* MgGeO3 (space group C2/m): DFT (PBE) lattice constant a 12.88 Å, lattice constant b 3.067 Å, lattice constant c 5.845 Å
* InGaPSb (space group P3m1, trigonal), lead replacing gallium (Pb_Ga), (0001) biaxial strain ε_∥ = +2% (ordered-cell indexing), 1 of 9 sublattice sites: DFT (PBE) lattice constant a 4.359 Å, lattice constant c 7.136 Å, mean distance from the doped site to its 4 nearest neighbours 2.944 Å, change in volume per atom 0.441 %
* HfSnO4 (space group Cmmm, orthorhombic), fluorine replacing oxygen (F_O) (next to 2 Hf and 1 Sn), doped with 12.5% fluorine and biaxially strained by +3% in the (001) plane (tetragonal {001}): DFT (PBEsol) lattice constant a 6.977 Å, lattice constant b 7.029 Å, lattice constant c 3.245 Å, mean distance from the doped site to its 3 nearest neighbours 2.232 Å, change in volume per atom 3.071 %
* WMoTe4 (space group P21/m, monoclinic): PBE+D3(BJ) lattice constant a 6.297 Å, lattice constant b 3.484 Å, lattice constant c 13.41 Å, β of the conventional cell 93.51 °